LiMnVS3 (R3c) / DFT-r2SCAN / density 3.65 g/cm³ / energy above competing phases 57 meV/atom / cohesive energy 4.29 eV/atom / states at Fermi level 0.13 per eV per atom
gallium(III) iodate (P63) / DFT-r2SCAN / density 5.15 g/cm³ / energy above competing phases -42 meV/atom / cohesive energy 3.10 eV/atom
TlTaO3 (P4mm) / DFT-r2SCAN / density 8.95 g/cm³ / cohesive energy 6.12 eV/atom
mercury gallium telluride (Cmce) / r2SCAN+rVV10 / density 6.14 g/cm³ / cohesive energy 2.70 eV/atom [observed: HgGa2Te4 (phase not stated): density 6.481 g/cm³ (X-ray diffraction)]
Rb2NiPdF6 (P4/mmm) / r2SCAN+U / density 5.07 g/cm³
calcium molybdenum oxide (Cmcm) / DFT-r2SCAN / density 3.78 g/cm³ / energy above competing phases 78 meV/atom / cohesive energy 5.86 eV/atom [observed: CaMoO4 (powellite, I41/a): density 4.34 g/cm³ (natural mineral, typical average)]
boron(III) fluoride (Cmcm) / optB86b-vdW / density 2.06 g/cm³ / energy above competing phases 12 meV/atom [observed: BF3 (phase not stated): density 1.87 g/cm³ (143 K, solid, relative density)]
Mo2O3(PO4)2 (P-1) / r2SCAN+U / density 3.72 g/cm³ / energy above competing phases 10 meV/atom
EuHfO3 (Imma) / r2SCAN+rVV10 / density 9.36 g/cm³ / energy above competing phases 7 meV/atom / cohesive energy 7.20 eV/atom
NaLi2Pt2Zn3 (R3m) / DFT-r2SCAN / density 8.85 g/cm³ / energy above competing phases 59 meV/atom / cohesive energy 2.97 eV/atom / states at Fermi level 0.33 per eV per atom
BaZn4Al4 (F-43m) / DFT-r2SCAN / density 4.70 g/cm³ / energy above competing phases 130 meV/atom / cohesive energy 2.56 eV/atom / states at Fermi level 0.65 per eV per atom
W2Fe3Ni (P63/mmc) / DFT-PBE / density 13.30 g/cm³ / energy above competing phases 27 meV/atom / cohesive energy 6.07 eV/atom / states at Fermi level 0.81 per eV per atom